Calculated properties

hexagonal SrPt₃In₂ in #191 | PBEsol+SOC | DOS near E_F (about ±0.2 eV) 0.289 states/eV per atom
orthorhombic TaIrCu in #63 | optB88-vdW | DOS near E_F (about ±0.2 eV) 0.400 states/eV per atom
rhombohedral GeC in #166, +3% biaxial strain in the (10-10) plane | OFR2 | strain energy E_s 25.16 meV per atom | average in-plane stress (σ_xx + σ_yy)/2 (tensile > 0) 10.87 GPa
monoclinic ScAgSSe in #8, -1% biaxial strain in the (010) plane | MACE-MPA-0 (machine-learned potential) | strain energy E_s 1.286 meV per atom | average in-plane stress (σ_xx + σ_yy)/2 (tensile > 0) -0.985 GPa
rhombohedral Al₇P₂As₄Sb in #160 | DFT (PBEsol) | Debye temperature derived from elastic moduli 390.7 K
tetragonal GaP in #136 | r2SCAN meta-GGA | mass density 3.913 g cm⁻³ | mean nearest-neighbor separation 2.342 angstrom | lattice constant a 6.654 angstrom | unit cell dimension c 3.860 angstrom | mean P-site bond distance (CN = 4) 2.366 angstrom; vs expt.: GaP (F-43m): density 4.13 g/cm³ (theoretical density)
triclinic CdIn₂TeSSe₂ in #1 | HSE06 hybrid DFT | calculated bandgap energy 1.76 eV
trigonal SiBiS₃ in #162 | r²SCAN+rVV10 | heat of formation -0.61 eV per atom